First-principles data

Compound  Space group  System  Theory  Electron effective mass [m_e]
alpha-vanadia  -  -  vdW-DF-C09  2.42
Fr₂AsOF₅  I4mm, No. 107  -2.4% uniaxial strain along [110], other dimensions held  HISS  0.55
Li₁₀Zn₄O₉ (lithium zinc oxide)  P4₂/nmc, No. 137  +1.5% biaxial strain in the (001) plane  r2SCAN+D3(BJ)-ATM  0.52
silicon(IV) selenide (SiSe₂)  P2₁/c, No. 14  -  GGA-PBEsol  0.76